{"formula": "ordered Si2.5Ge0.5P4", "sg": "Cc, #9", "xc": "WC", "remark": "doubtful: it includes the strain energy of another functional's geometry", "mixing enthalpy with respect to P31c Si3P4 and P31c Ge3P4 [meV atom⁻¹]": 2.571}
{"formula": "SiGe5P8", "sg": "Cc", "xc": "WC", "remark": "doubtful: it includes the strain energy of another functional's geometry", "mixing enthalpy with respect to P31c Si3P4 and P31c Ge3P4 [meV atom⁻¹]": 1.571}